Crystal; System; Method; Remark; Result
H at the coincidence interface of Al(111) with Al2-terminated α-Al2O3(0001); ground-state interstitial site, one solute per 0.83 nm² of interface, 3:1 surface-cell match, rotation angle 30°, Al₂O₃ under 2.8% and 2.8% in-plane strain; DFT-r2SCAN; "not checked against measurements; an idealized interface, with no sites tried inside the Al2O3; the interface's composition is only metastable"; impurity segregation energy, bulk Al interstitial site as zero (negative = exothermic segregation) -0.73 eV
hydrogen solute at the Σ11[11̄0](113) symmetrical tilt grain boundary in face-centered cubic aluminum; solute coverage of one atom per 0.93 nm²; DFT-PBEsol; the same calculation in r2SCAN missed its lab check; segregation energy from interstitial solution in bulk aluminum to the energetically most favourable site (negative if bound) -0.14 eV